Computed values

an As dangling bond (backed by one Al, one Ga and one In) with added S near the interface of Al2O3 on As-terminated In0.5Ga0.5As(001), 0.8 Å into the In0.5Ga0.5As from interface 2, the lower As-terminated (001) face of In0.5Ga0.5As against Al2O3 by HISS (remark: one site in one model; the site was built around H, so may be tight; a lower structure may be missing; the passivant also bonds to other atoms; a nearby site is lower; a lower state of another sort isn't counted; not checked against measurements) → energy gain on capture of a free S atom (positive if bound) without change of the charge state -1 3.62 eV, binding energy with respect to free atomic sulfur for a Fermi level at the In$_{0.5}$Ga$_{0.5}$As conduction-band edge (positive means favourable) 3.62 eV
complex of added sulfur and a trivalent silicon center (back-bonded to three C) near the interface in SiO$_2$-covered polar-face 4H-SiC, 0.8 Å from the SiO$_2$/4H-SiC(0001) Si-face interface (interface 1), on the 4H-SiC side by HSE06 (remark: one site in one model; the site was built around H, so may be tight; a lower structure may be missing; the passivant also bonds to other atoms; its rebonding leaves an atom further out short of a bond; not checked against measurements) → energy gain on capture of a free S atom (positive if bound) without change of the charge state 0 2.51 eV
S-decorated regular Si-Si bond near the Si$_4$O$_5$N$_2$/Si(001) interface, d$_{int}$ = 0.1 Å (in a-Si$_4$O$_5$N$_2$, from interface #2) by r2SCAN (remark: one site in one model; a lower state of another sort isn't counted; the passivant doesn't stay bonded at the defect; includes a wider rearrangement of the stack; not checked against measurements) → energy gain on capture of a free S atom (positive if bound) without change of the charge state 0 3.71 eV, S binding energy with respect to the isolated atom, Fermi energy at the valence-band edge of Si (positive if binding is favourable) 3.71 eV, energy required to remove S as a free atom with E$_F$ at the center of the Si bandgap 3.71 eV, BE relative to gas-phase atomic S (E$_C$ − E$_F$ = 0 in Si, positive = favorable binding) 3.71 eV
O-deficient site (V_O) with added S close to the a-HfO$_2$/a-In$_3$GaZn$_2$O$_8$ interface, d$_{int}$ = 0.5 Å (in a-In$_3$GaZn$_2$O$_8$, from interface #1) by HSE06 (remark: one site in one model; a lower structure may be missing; includes a wider rearrangement of the stack; not checked against measurements) → E$_b$(S) at E$_F$ = E$_V$ of a-In$_3$GaZn$_2$O$_8$ (vs. free S atom, E$_b$ > 0 means bound) 9.32 eV, energy released on binding a free S atom, with the Fermi level at mid-gap of amorphous In$_3$GaZn$_2$O$_8$ 4.79 eV
an O vacancy with added S near the interface of amorphous HfO2 on amorphous InGaZnO4, 0.0 Å into the amorphous HfO2 from interface 1 by r2SCAN (remark: one site in one model; includes a wider rearrangement of the stack; a lower structure may be missing; not checked against measurements) → energy gain on capture of a free S atom (positive if bound) without change of the charge state +2 2.52 eV, E$_{bind}$ of S (isolated-atom reference, positive = stable against loss of the atom), E$_F$ at the amorphous InGaZnO$_4$ CBM 2.52 eV